r2SCAN meta-GGA gives TiSn₂Si₃O₁₂ (P2, no. 3) (+1% (100) biaxial strain) a conduction-band effective mass of 0.89 m_e.